Task: estimate the r2SCAN+rVV10 result for the reaction MoCp2H2 → C10H11Mo* + H* (by C-H scission; MoCp2H2 = bis(cyclopentadienyl)dihydridomolybdenum) at a full inhibitor layer of bis(dimethylamino)dimethylsilane (bound by SiMe2(NMe2)2 → SiC4H12N* + C2H6N*; 1.3 per nm²) on clean W(110) (in-plane cell area 1.48 nm²) (remark: an unconfirmed saddle; other bonds change too; the inhibitors move aside, over an unknown barrier).
Answer: reacting C-H distance at the transition state 1.14 Å, reacting H-W distance at the transition state 2.75 Å and reacting C-W distance at the transition state 2.65 Å

Task: estimate the r2SCAN+rVV10 result for the reaction Hf(NMe2)4 → C8H23HfN4* + H* (by C-H scission; Hf(NMe2)4 = tetrakis(dimethylamido)hafnium) at a full inhibitor layer of methanethiol (bound by MeSH → CH3S* + ½ H2; 6.3 per nm²) on clean Ru(0001) (in-plane cell area 1.57 nm²).
Answer: reacting C-H distance at the transition state 1.63 Å, reacting H-Ru distance at the transition state 1.81 Å and reacting C-Ru distance at the transition state 2.95 Å

Task: estimate the r2SCAN+rVV10 result for the reaction Mo(PhEt)2 → C16H19Mo* + H* (by C-H scission; Mo(PhEt)2 = bis(ethylbenzene)molybdenum) at a full inhibitor layer of (dimethylamino)trimethylsilane (bound by SiMe3(NMe2) → SiC5H14N* + ½ H2; 2.0 per nm²) on clean Mo(110) (in-plane cell area 1.54 nm²) (remark: an unconfirmed saddle).
Answer: reacting C-H distance at the transition state 1.49 Å, reacting H-Mo distance at the transition state 2.10 Å and reacting C-Mo distance at the transition state 2.52 Å

Task: estimate the r2SCAN+rVV10 result for the reaction Ru(EtCp)2 → C14H17Ru* + H* (by C-H scission, on the surface's metal atoms; Ru(EtCp)2 = bis(ethylcyclopentadienyl)ruthenium) at a full inhibitor layer of 3-hexyne (bound by hexyne → C6H9* + ½ H2; 2.8 per nm²), less one molecule per cell, on clean TiN(100) (in-plane cell area 1.78 nm²) (remark: its electronic state is in doubt).
Answer: reacting C-H distance at the transition state 1.68 Å, reacting H-Ti distance at the transition state 1.75 Å and reacting C-Ti distance at the transition state 2.20 Å